Relaxed structures from a DFT study of Ba in place of Pb at the head-to-tail 90° domain wall on (101) in tetragonal PbTiO3

They can include metastable forms and reference structures, such as a clean host or a free molecule. Learned potentials proposed many of the starting structures, and made any amorphous part.

The defect with the wall at one place (BaO156Pb51Ti52), relaxed in r2SCAN+rVV10:
260
Lattice="5.7218 7.7498 0 -5.7218 7.7498 0 3.3436 -0.0001 37.0891" pbc="T T T"
O -4.188 5.813 0.399
O 1.534 5.813 0.399
O -4.188 9.688 0.399
O 1.534 9.688 0.399
O -1.316 1.938 0.456
O -1.316 5.813 0.456
O -1.316 9.688 0.456
O -1.316 13.563 0.456
O 0.134 3.876 1.823
O 0.134 7.751 1.823
O 5.855 7.751 1.823
O 0.134 11.626 1.823
Ti -0.056 1.938 2.081
Ti -0.056 5.813 2.081
Ti -0.056 9.688 2.081
Ti -0.056 13.563 2.081
Pb 2.706 3.876 2.211
Pb -3.015 7.751 2.211
Pb 2.707 7.751 2.211
Pb 2.706 11.626 2.211
O 1.483 1.938 3.258
O -1.378 5.813 3.272
O 1.483 5.813 3.258
O 4.344 5.813 3.272
O -1.378 9.688 3.272
O 1.483 9.688 3.258
O 4.344 9.688 3.272
O 1.483 13.563 3.258
O 2.799 3.876 4.675
O -2.922 7.751 4.675
O 2.8 7.751 4.675
O 2.799 11.626 4.675
Ti -3.172 5.813 4.944
Ti 2.55 5.813 4.944
Ti -3.172 9.688 4.944
Ti 2.55 9.688 4.944
Pb -0.428 3.876 5.057
Pb -0.428 7.75 5.057
Pb 5.294 7.75 5.056
Pb -0.428 11.625 5.057
O 1.24 1.938 6.121
O -1.613 5.813 6.117
O 1.24 5.813 6.121
O 4.11 5.813 6.116
O -1.613 9.688 6.117
O 1.241 9.688 6.121
O 4.11 9.688 6.116
O 1.24 13.563 6.121
O -0.308 3.876 7.541
O -0.308 7.75 7.541
O 5.414 7.75 7.54
O -0.308 11.625 7.54
Ti -0.565 1.938 7.803
Ti -0.565 5.813 7.804
Ti -0.565 9.688 7.804
Ti -0.565 13.563 7.803
Pb 2.177 3.876 7.922
Pb -3.544 7.75 7.921
Pb 2.177 7.75 7.922
Pb 2.177 11.625 7.922
O 1.004 1.938 8.972
O -1.872 5.813 8.985
O 1.004 5.813 8.972
O 3.85 5.813 8.983
O -1.872 9.688 8.985
O 1.004 9.688 8.972
O 3.85 9.688 8.983
O 1.004 13.563 8.972
O 2.302 3.875 10.399
O -3.42 7.75 10.399
O 2.302 7.75 10.399
O 2.302 11.626 10.399
Ti 2.053 1.937 10.662
Ti 2.053 5.813 10.663
Ti 2.053 9.688 10.663
Ti 2.053 13.564 10.662
Pb -0.933 3.877 10.779
Pb -0.93 7.75 10.783
Pb 4.79 7.75 10.779
Pb -0.933 11.624 10.779
O 0.737 1.939 11.839
O -2.108 5.814 11.837
O 0.738 5.814 11.84
O 3.616 5.812 11.832
O -2.108 9.687 11.837
O 0.738 9.687 11.839
O 3.616 9.689 11.832
O 0.737 13.562 11.839
O 4.916 7.75 13.249
O -0.8 3.876 13.252
O -0.798 7.75 13.253
O -0.8 11.624 13.251
Ti -1.015 5.813 13.53
Ti 4.706 5.814 13.525
Ti -1.015 9.688 13.53
Ti 4.706 9.687 13.525
Pb 1.722 3.863 13.604
Pb -3.994 7.751 13.617
Pb 1.724 7.75 13.615
Pb 1.722 11.639 13.603
O 0.523 1.936 14.668
O -2.352 5.82 14.716
O 0.532 5.813 14.669
O 3.366 5.811 14.711
O -2.352 9.681 14.716
O 0.532 9.687 14.669
O 3.366 9.689 14.711
O 0.523 13.565 14.668
O 1.889 3.868 16.072
O -3.844 7.75 16.08
O 1.886 7.75 16.102
O 1.889 11.633 16.072
Ti 1.922 5.794 16.313
Ti 1.922 9.707 16.313
Ti 1.926 1.937 16.353
Ti 1.926 13.564 16.353
Pb -0.924 3.85 16.477
Pb -0.937 7.751 16.467
Pb 4.834 7.75 16.462
Pb -0.924 11.651 16.477
O 0.457 1.947 17.52
O -2.39 5.822 17.517
O 0.482 5.831 17.537
O 3.323 5.814 17.498
O -2.391 9.678 17.517
O 0.482 9.669 17.537
O 3.323 9.687 17.498
O 0.457 13.554 17.52
O -0.924 3.872 18.9
O -0.887 7.75 18.922
O 4.839 7.75 18.913
O -0.924 11.628 18.899
Ba 2.076 7.75 19.106
Ti -0.741 5.79 19.192
Ti 5.001 5.827 19.211
Ti -0.742 9.711 19.192
Ti 5.001 9.674 19.211
Pb 2.24 3.872 19.33
Pb -3.482 7.75 19.326
Pb 2.24 11.628 19.33
O 0.614 1.939 20.374
O -2.266 5.809 20.364
O 0.585 5.79 20.369
O 3.489 5.777 20.389
O -2.266 9.692 20.364
O 0.585 9.711 20.369
O 3.489 9.724 20.389
O 0.614 13.561 20.373
O 2.139 3.871 21.793
O -3.574 7.75 21.781
O 2.149 7.75 21.839
O 2.139 11.63 21.792
Ti 2.39 1.943 22.064
Ti 2.412 5.831 22.055
Ti 2.412 9.67 22.055
Ti 2.39 13.558 22.064
Pb -0.344 3.884 22.177
Pb -0.347 7.751 22.194
Pb 5.373 7.751 22.186
Pb -0.344 11.618 22.177
O 0.835 1.931 23.233
O -2.017 5.813 23.236
O 0.83 5.801 23.228
O 3.706 5.814 23.248
O -2.017 9.687 23.236
O 0.831 9.699 23.228
O 3.706 9.686 23.247
O 0.835 13.57 23.233
O -0.466 7.75 24.65
O -0.471 3.873 24.66
O 5.249 7.75 24.657
O -0.471 11.628 24.66
Ti -0.211 5.81 24.916
Ti 5.505 5.813 24.923
Ti -0.211 9.691 24.916
Ti 5.505 9.688 24.923
Pb 2.764 3.878 25.038
Pb -2.958 7.75 25.042
Pb 2.761 7.75 25.036
Pb 2.764 11.623 25.038
O 1.092 1.937 26.1
O -1.781 5.815 26.088
O 1.094 5.813 26.098
O 3.941 5.814 26.093
O -1.781 9.686 26.088
O 1.094 9.689 26.097
O 3.941 9.687 26.093
O 1.092 13.564 26.1
O 2.638 3.876 27.515
O -3.085 7.75 27.515
O 2.636 7.751 27.519
O 2.638 11.626 27.515
Ti 2.894 1.939 27.776
Ti 2.893 5.814 27.779
Ti 2.893 9.687 27.779
Ti 2.894 13.562 27.776
Pb 0.149 3.875 27.899
Pb 0.149 7.751 27.898
Pb 5.872 7.75 27.899
Pb 0.15 11.625 27.898
O 1.326 1.938 28.949
O 1.325 5.812 28.949
O 1.325 9.689 28.949
O 1.326 13.563 28.949
O -1.522 5.813 28.957
O 4.199 5.813 28.96
O -1.522 9.688 28.957
O 4.199 9.688 28.96
O 0.023 3.876 30.375
O 0.024 7.751 30.373
O 5.746 7.751 30.375
O 0.023 11.626 30.375
Ti 0.278 5.813 30.638
Ti 6 5.813 30.638
Ti 0.278 9.688 30.638
Ti 6 9.688 30.638
Pb 3.258 3.876 30.755
Pb -2.463 7.751 30.755
Pb 3.259 7.75 30.756
Pb 3.259 11.626 30.755
O 1.588 1.938 31.816
O -1.289 5.814 31.808
O 1.588 5.813 31.816
O 4.433 5.813 31.809
O -1.289 9.688 31.808
O 1.588 9.688 31.816
O 4.433 9.688 31.809
O 1.588 13.563 31.816
O 3.13 3.876 33.233
O -2.592 7.751 33.233
O 3.13 7.751 33.234
O 3.13 11.626 33.233
Ti 3.372 1.938 33.497
Ti 3.372 5.813 33.497
Ti 3.372 9.688 33.497
Ti 3.372 13.563 33.497
Pb 0.636 3.876 33.608
Pb 0.636 7.751 33.608
Pb 6.358 7.75 33.608
Pb 0.637 11.626 33.608
O 1.81 1.938 34.663
O -1.034 5.813 34.679
O 1.81 5.813 34.663
O 4.688 5.813 34.68
O -1.034 9.688 34.679
O 1.81 9.688 34.663
O 4.688 9.688 34.68
O 1.81 13.563 34.663
O 0.49 3.876 36.074
O 0.49 7.751 36.073
O 6.211 7.751 36.074
O 0.49 11.626 36.074
Pb 3.643 3.876 36.438
Ti 0.666 5.813 36.352
Ti 6.388 5.813 36.352
Pb -2.078 7.751 36.438
Pb 3.644 7.75 36.438
Ti 0.666 9.688 36.352
Ti 6.388 9.688 36.352
Pb 3.643 11.625 36.438

The defect with the wall at one place (BaO156Pb51Ti52), relaxed in r2SCAN+rVV10:
260
Lattice="5.7218 7.7498 0 -5.7218 7.7498 0 3.1135 -0.0001 37.0891" pbc="T T T"
O 1.321 1.938 0.396
O 1.321 5.813 0.396
O 1.321 9.688 0.396
O 1.321 13.563 0.396
O -1.53 5.813 0.453
O 4.192 5.813 0.453
O -1.53 9.688 0.453
O 4.192 9.688 0.453
O -0.08 3.876 1.82
O -0.08 7.751 1.82
O 5.642 7.751 1.82
O -0.08 11.626 1.82
Ti -0.271 1.938 2.076
Ti -0.271 5.813 2.077
Ti -0.271 9.688 2.077
Ti -0.271 13.563 2.077
Pb 2.491 3.876 2.206
Pb -3.231 7.751 2.206
Pb 2.491 7.751 2.206
Pb 2.491 11.626 2.206
O 1.269 1.938 3.254
O -1.592 5.813 3.269
O 1.269 5.813 3.254
O 4.13 5.813 3.269
O -1.592 9.688 3.269
O 1.269 9.688 3.254
O 4.13 9.688 3.269
O 1.269 13.563 3.254
O 2.585 3.876 4.672
O -3.137 7.751 4.672
O 2.585 7.751 4.672
O 2.585 11.626 4.672
Ti -3.388 5.813 4.939
Ti 2.334 5.813 4.939
Ti -3.388 9.688 4.939
Ti 2.334 9.688 4.939
Pb 5.078 7.75 5.05
Pb -0.644 3.876 5.05
Pb -0.644 7.751 5.05
Pb -0.644 11.625 5.05
O 1.025 1.938 6.117
O -1.828 5.813 6.112
O 1.025 5.813 6.117
O 3.894 5.813 6.112
O -1.828 9.688 6.112
O 1.025 9.688 6.118
O 3.894 9.688 6.112
O 1.025 13.563 6.117
O -0.523 3.876 7.536
O -0.523 7.75 7.537
O 5.199 7.751 7.536
O -0.523 11.625 7.536
Ti -0.782 5.813 7.797
Ti 4.94 5.813 7.797
Ti -0.782 9.688 7.797
Ti 4.94 9.688 7.797
Pb 1.96 3.876 7.916
Pb -3.761 7.75 7.915
Pb 1.96 7.751 7.917
Pb 1.96 11.625 7.916
O 0.787 1.938 8.968
O -2.088 5.813 8.979
O 0.787 5.813 8.968
O 3.634 5.813 8.979
O -2.088 9.688 8.979
O 0.787 9.688 8.968
O 3.634 9.688 8.979
O 0.787 13.563 8.968
O 2.085 3.875 10.396
O -3.637 7.75 10.394
O 2.084 7.75 10.396
O 2.085 11.626 10.396
Ti 1.83 1.937 10.655
Ti 1.83 5.813 10.657
Ti 1.83 9.688 10.657
Ti 1.83 13.564 10.655
Pb -1.152 3.875 10.772
Pb -1.15 7.75 10.773
Pb 4.569 7.75 10.775
Pb -1.152 11.626 10.772
O 0.519 1.939 11.835
O -2.326 5.814 11.829
O 0.518 5.813 11.834
O 3.396 5.814 11.829
O -2.326 9.687 11.829
O 0.518 9.688 11.834
O 3.396 9.687 11.829
O 0.519 13.562 11.835
O -1.025 3.875 13.251
O -1.019 7.75 13.251
O 4.695 7.75 13.254
O -1.025 11.626 13.251
Ti -1.261 5.813 13.515
Ti 4.46 5.813 13.519
Ti -1.261 9.688 13.515
Ti 4.46 9.688 13.519
Pb 1.477 3.86 13.612
Pb -4.242 7.75 13.625
Pb 1.478 7.75 13.623
Pb 1.477 11.641 13.612
O 0.296 1.94 14.68
O -2.582 5.819 14.695
O 0.302 5.81 14.677
O 3.137 5.814 14.701
O -2.582 9.682 14.695
O 0.302 9.69 14.677
O 3.137 9.687 14.701
O 0.296 13.561 14.68
O 1.636 3.87 16.083
O -4.1 7.75 16.086
O 1.626 7.75 16.11
O 1.636 11.631 16.084
Ti 1.486 5.793 16.333
Ti 1.486 9.708 16.333
Ti 1.486 1.935 16.37
Ti 1.486 13.565 16.371
Pb 4.251 3.894 16.468
Pb -1.484 7.75 16.458
Pb 4.273 7.75 16.453
Pb 4.251 11.607 16.468
O -2.738 5.823 17.509
O 2.979 5.826 17.501
O -2.738 9.678 17.509
O 2.979 9.675 17.501
O 0.109 1.947 17.551
O 0.134 5.828 17.56
O 0.134 9.673 17.56
O 0.109 13.554 17.551
O 4.382 3.877 18.907
O -1.297 7.75 18.928
O 4.425 7.75 18.927
O 4.382 11.624 18.907
Ba 1.651 7.75 19.117
Ti -1.178 5.792 19.193
Ti 4.566 5.825 19.21
Ti -1.178 9.709 19.193
Ti 4.566 9.676 19.21
Pb 1.798 3.871 19.341
Pb -3.928 7.75 19.334
Pb 1.798 11.63 19.341
O 3.027 1.941 20.367
O 0.153 5.787 20.377
O 3.062 5.777 20.396
O 5.906 5.809 20.38
O 0.153 9.714 20.377
O 3.063 9.724 20.396
O 5.906 9.692 20.38
O 3.027 13.56 20.367
O 1.708 3.87 21.796
O 1.719 7.75 21.846
O 7.435 7.75 21.782
O 1.708 11.63 21.796
Ti 1.958 1.942 22.068
Ti 1.983 5.831 22.059
Ti 1.983 9.67 22.059
Ti 1.958 13.559 22.068
Pb -0.772 3.885 22.173
Pb -0.773 7.75 22.191
Pb 4.943 7.75 22.183
Pb -0.772 11.616 22.173
O 3.273 1.936 23.239
O 0.401 5.801 23.233
O 6.127 5.821 23.237
O 0.401 9.7 23.233
O 6.127 9.68 23.237
O 3.273 13.565 23.239
O 3.275 5.814 23.253
O 3.275 9.687 23.253
O 4.819 3.878 24.664
O -0.898 7.75 24.654
O 4.816 7.75 24.66
O 4.818 11.623 24.664
Ti -0.642 5.81 24.918
Ti 5.074 5.813 24.924
Ti -0.642 9.691 24.918
Ti 5.073 9.688 24.924
Pb 2.333 3.878 25.04
Pb -3.388 7.751 25.044
Pb 2.331 7.75 25.037
Pb 2.333 11.623 25.04
O 3.509 1.936 26.091
O 0.662 5.812 26.101
O 3.508 5.814 26.097
O 6.381 5.814 26.103
O 0.662 9.689 26.102
O 3.508 9.687 26.097
O 6.381 9.687 26.103
O 3.509 13.565 26.091
O 2.204 3.875 27.518
O 2.202 7.75 27.523
O 7.924 7.75 27.518
O 2.204 11.626 27.518
Ti 2.46 1.939 27.777
Ti 2.459 5.814 27.78
Ti 2.459 9.687 27.78
Ti 2.46 13.562 27.777
Pb -0.284 3.875 27.898
Pb -0.285 7.75 27.897
Pb 5.439 7.751 27.898
Pb -0.284 11.626 27.898
O 3.765 1.938 28.96
O 0.89 5.811 28.951
O 3.765 5.813 28.963
O 6.613 5.813 28.951
O 0.89 9.69 28.951
O 3.764 9.688 28.962
O 6.613 9.688 28.951
O 3.765 13.563 28.96
O 5.308 3.876 30.377
O -0.413 7.75 30.375
O 5.308 7.75 30.376
O 5.308 11.625 30.377
Ti -0.159 5.813 30.637
Ti 5.563 5.813 30.637
Ti -0.159 9.688 30.637
Ti 5.563 9.688 30.637
Pb 2.822 3.876 30.753
Pb -2.9 7.75 30.753
Pb 2.822 7.751 30.754
Pb 2.822 11.625 30.753
O 3.994 1.938 31.809
O 1.15 5.813 31.817
O 3.994 5.813 31.809
O 6.872 5.813 31.817
O 1.15 9.688 31.817
O 3.994 9.688 31.809
O 6.872 9.688 31.817
O 3.994 13.563 31.809
O 2.689 3.875 33.233
O 2.689 7.75 33.234
O 8.41 7.75 33.233
O 2.689 11.626 33.233
Ti 2.931 1.938 33.495
Ti 2.931 5.813 33.495
Ti 2.931 9.688 33.495
Ti 2.931 13.563 33.495
Pb 0.196 3.876 33.605
Pb 0.196 7.751 33.605
Pb 5.918 7.751 33.605
Pb 0.196 11.625 33.605
O 4.246 1.938 34.679
O 1.368 5.813 34.662
O 4.246 5.813 34.679
O 7.09 5.813 34.662
O 1.368 9.688 34.662
O 4.246 9.688 34.679
O 7.09 9.688 34.662
O 4.246 13.563 34.679
O 5.768 3.876 36.072
O 0.046 7.75 36.072
O 5.768 7.75 36.072
O 5.768 11.625 36.072
Ti 0.223 5.813 36.348
Ti 5.944 5.813 36.348
Ti 0.223 9.688 36.348
Ti 5.944 9.688 36.348
Pb 3.201 3.876 36.433
Pb -2.521 7.751 36.433
Pb 3.201 7.751 36.433
Pb 3.201 11.626 36.433

The defect with the wall at one place (BaO156Pb51Ti52), relaxed in r2SCAN+rVV10:
260
Lattice="5.7218 7.7498 0 -5.7218 7.7498 0 2.8701 -0.0001 37.0891" pbc="T T T"
O 1.324 1.938 0.394
O 1.324 5.813 0.395
O 1.324 9.688 0.395
O 1.324 13.563 0.394
O -1.526 5.813 0.451
O 4.196 5.813 0.451
O -1.526 9.688 0.451
O 4.195 9.688 0.451
O -0.076 3.876 1.818
O -0.076 7.751 1.818
O 5.646 7.751 1.818
O -0.076 11.625 1.818
Ti -0.266 1.938 2.075
Ti -0.266 5.813 2.075
Ti -0.266 9.688 2.075
Ti -0.266 13.563 2.075
Pb 2.497 3.876 2.204
Pb -3.225 7.751 2.204
Pb 2.497 7.75 2.204
Pb 2.496 11.625 2.204
O 1.274 1.938 3.252
O -1.587 5.813 3.267
O 1.274 5.813 3.252
O 4.135 5.813 3.267
O -1.587 9.688 3.267
O 1.274 9.688 3.252
O 4.135 9.688 3.267
O 1.274 13.563 3.252
O 2.592 3.876 4.669
O -3.13 7.75 4.669
O 2.592 7.75 4.669
O 2.592 11.625 4.669
Ti -3.379 5.813 4.936
Ti 2.342 5.813 4.937
Ti -3.379 9.688 4.936
Ti 2.343 9.688 4.937
Pb -0.635 3.875 5.048
Pb -0.635 7.75 5.048
Pb 5.087 7.75 5.048
Pb -0.635 11.625 5.048
O 1.034 1.938 6.115
O -1.819 5.813 6.109
O 1.034 5.813 6.116
O 3.903 5.813 6.109
O -1.819 9.688 6.109
O 1.034 9.688 6.116
O 3.903 9.688 6.109
O 1.034 13.563 6.115
O -0.512 3.875 7.533
O -0.512 7.75 7.533
O 5.21 7.75 7.533
O -0.512 11.626 7.533
Ti -0.77 1.938 7.794
Ti -0.77 5.813 7.794
Ti -0.77 9.688 7.794
Ti -0.77 13.563 7.794
Pb 1.973 3.876 7.914
Pb -3.748 7.75 7.912
Pb 1.973 7.75 7.915
Pb 1.973 11.624 7.914
O 0.798 1.938 8.965
O -2.076 5.813 8.975
O 0.798 5.813 8.966
O 3.647 5.813 8.976
O -2.076 9.688 8.975
O 0.798 9.688 8.966
O 3.647 9.687 8.976
O 0.799 13.562 8.965
O 2.1 3.876 10.393
O -3.622 7.75 10.39
O 2.098 7.75 10.393
O 2.1 11.625 10.393
Ti 1.843 1.937 10.651
Ti 1.842 5.813 10.655
Ti 1.842 9.688 10.655
Ti 1.843 13.564 10.651
Pb -1.137 3.872 10.771
Pb -1.135 7.75 10.769
Pb 4.584 7.75 10.776
Pb -1.137 11.628 10.771
O 0.537 1.938 11.834
O -2.31 5.813 11.822
O 0.534 5.812 11.834
O 3.409 5.814 11.827
O -2.31 9.688 11.822
O 0.534 9.689 11.834
O 3.409 9.686 11.827
O 0.537 13.562 11.834
O -1.013 3.873 13.249
O -1.006 7.75 13.248
O -1.013 11.627 13.249
O 4.707 7.75 13.254
Ti -1.262 5.813 13.508
Ti 4.455 5.813 13.52
Ti -1.262 9.688 13.508
Ti 4.455 9.688 13.52
Pb 1.475 3.859 13.619
Pb -4.247 7.75 13.63
Pb 1.475 7.75 13.631
Pb 1.475 11.642 13.619
O 0.3 1.939 14.686
O -2.575 5.817 14.685
O 0.305 5.809 14.679
O 3.14 5.816 14.698
O -2.575 9.683 14.685
O 0.305 9.692 14.679
O 3.14 9.685 14.698
O 0.3 13.561 14.686
O 1.619 3.869 16.1
O -4.114 7.75 16.1
O 1.605 7.75 16.126
O 1.619 11.631 16.1
Ti 1.402 5.791 16.349
Ti 1.402 9.709 16.349
Ti 1.399 1.934 16.384
Ti 1.399 13.567 16.384
Pb -1.581 3.877 16.481
Pb -1.595 7.75 16.468
Pb 4.157 7.751 16.467
Pb -1.581 11.624 16.481
O -2.778 5.818 17.52
O 2.933 5.833 17.533
O -2.778 9.682 17.52
O 2.933 9.667 17.533
O 0.066 1.936 17.57
O 0.082 5.815 17.56
O 0.081 9.685 17.56
O 0.066 13.564 17.57
O 4.298 3.877 18.915
O -1.401 7.75 18.937
O 4.305 7.75 18.946
O 4.298 11.623 18.915
Ba 1.449 7.75 19.121
Ti -1.422 5.807 19.215
Ti 4.317 5.804 19.215
Ti -1.422 9.694 19.215
Ti 4.317 9.697 19.215
Pb 1.437 3.865 19.348
Pb 7.153 7.751 19.339
Pb 1.437 11.636 19.349
O 2.851 1.94 20.387
O -0.022 5.771 20.379
O 2.885 5.783 20.413
O 5.74 5.803 20.365
O -0.022 9.73 20.379
O 2.885 9.718 20.413
O 5.74 9.697 20.365
O 2.851 13.56 20.387
O 1.485 3.87 21.792
O 1.496 7.75 21.844
O 7.204 7.75 21.776
O 1.485 11.631 21.793
Ti 1.711 1.942 22.064
Ti 1.729 5.829 22.059
Ti 1.729 9.672 22.059
Ti 1.711 13.56 22.064
Pb -1.032 3.89 22.172
Pb -1.019 7.751 22.178
Pb 4.686 7.751 22.185
Pb -1.032 11.612 22.172
O 3.03 1.935 23.239
O 0.162 5.801 23.231
O 5.886 5.821 23.233
O 0.162 9.7 23.231
O 5.886 9.68 23.233
O 3.03 13.566 23.239
O 3.029 5.811 23.254
O 3.029 9.69 23.254
O -1.14 7.751 24.648
O 4.575 3.877 24.659
O 4.571 7.75 24.653
O 4.575 11.624 24.659
Ti -0.889 5.812 24.917
Ti 4.828 5.812 24.92
Ti -0.889 9.689 24.917
Ti 4.827 9.69 24.92
Pb 2.086 3.878 25.037
Pb -3.635 7.751 25.038
Pb 2.084 7.751 25.034
Pb 2.086 11.623 25.037
O 3.265 1.935 26.089
O 0.417 5.813 26.098
O 3.265 5.814 26.094
O 6.136 5.815 26.099
O 0.417 9.688 26.098
O 3.265 9.687 26.094
O 6.136 9.687 26.099
O 3.265 13.566 26.089
O 1.96 3.875 27.515
O 1.959 7.751 27.521
O 7.68 7.751 27.516
O 1.96 11.626 27.515
Ti 2.216 1.939 27.776
Ti 2.216 5.814 27.778
Ti 2.216 9.687 27.778
Ti 2.216 13.563 27.776
Pb -0.528 3.876 27.896
Pb -0.528 7.751 27.896
Pb 5.194 7.751 27.896
Pb -0.528 11.626 27.896
O 0.646 5.811 28.948
O 6.369 5.813 28.948
O 0.646 9.69 28.948
O 6.369 9.688 28.948
O 3.521 1.938 28.958
O 3.521 5.812 28.96
O 3.521 9.689 28.96
O 3.521 13.563 28.957
O 5.065 3.876 30.374
O -0.656 7.751 30.373
O 5.065 7.751 30.374
O 5.065 11.626 30.374
Ti -0.402 5.813 30.635
Ti 5.32 5.813 30.635
Ti -0.402 9.688 30.635
Ti 5.32 9.688 30.635
Pb 2.579 3.876 30.752
Pb -3.143 7.751 30.752
Pb 2.579 7.751 30.752
Pb 2.579 11.626 30.752
O 3.752 1.938 31.806
O 0.907 5.813 31.815
O 3.752 5.814 31.807
O 6.629 5.813 31.814
O 0.908 9.688 31.815
O 3.752 9.688 31.807
O 6.629 9.688 31.814
O 3.752 13.564 31.806
O 2.447 3.876 33.231
O 2.447 7.751 33.232
O 8.169 7.751 33.231
O 2.447 11.626 33.231
Ti 2.689 1.938 33.493
Ti 2.689 5.813 33.493
Ti 2.689 9.688 33.493
Ti 2.689 13.563 33.493
Pb -0.046 3.876 33.603
Pb -0.046 7.751 33.604
Pb 5.676 7.751 33.603
Pb -0.046 11.626 33.603
O 4.005 1.938 34.677
O 1.127 5.813 34.66
O 4.005 5.813 34.677
O 6.849 5.813 34.66
O 1.127 9.688 34.66
O 4.005 9.688 34.677
O 6.849 9.688 34.66
O 4.005 13.563 34.677
O 5.527 3.876 36.07
O -0.194 7.751 36.07
O 5.527 7.751 36.07
O 5.527 11.626 36.07
Ti -0.018 5.813 36.347
Ti 5.704 5.813 36.347
Ti -0.018 9.688 36.347
Ti 5.704 9.688 36.347
Pb 2.96 3.876 36.432
Pb -2.761 7.751 36.432
Pb 2.96 7.751 36.432
Pb 2.96 11.625 36.432
